## ZnCoSrP (No. 129)
r²SCAN+rVV10 results
formation energy: -0.58 eV/atom

## NiPdTeO6 (P42nm)
r²SCAN+U results
formation energy relative to the convex hull: 0.0 meV/atom
ρ_calc: 6.69 g/cc
SOC-corrected formation energy: -1.005 eV/atom